Calculated properties

HISS gives Li1 Mg3 O4 Tl1 (Cm) a calculated E$_g$ of 4.49 eV. r²SCAN gives Ag1 Cu3 Ni1 (Imm2) (biaxially strained by -3% in the (001) plane) (remark: without LO-TO splitting) a highest-frequency Γ mode without LO–TO splitting of 271 cm-1. r2SCAN+rVV10 predicts that S6 V2 W1 (R$\bar{3}$) has a calculated E$_g$ of 0.00 eV. LDA predicts that Cu1 Ir1 Mg1 Zr1 (F$\bar{4}$3m) has a volume of 15.6 Å^3/atom. rVV10 gives Bi2 Ca1 S4 (R$\bar{3}$m) an E$_f$ of -1.02 eV atom⁻¹. HSE gives Ag1 Cd5 (P$\bar{6}$m2) an E$_f$ of -0.04 eV atom⁻¹. HSE gives Cd1 Cl6 Na1 Sc1 (P3) a lowest optical phonon frequency at Γ (imaginary shown as negative) of 28.07 cm-1. PBEsol+DMFT gives Al2 Mo1 (P2/m) a long-time d-shell moment in the paramagnet (maximum over sites) of 0.201 μ_B, a max. instantaneous d moment of 1.758 μ_B and a ratio of the quasiparticle effective mass to the band mass of 1.143.